Crystal	Symmetry	Functional	Average volume per atom [Å³ per atom]
CuClI	P-1	r2SCAN+D3(BJ)	25.7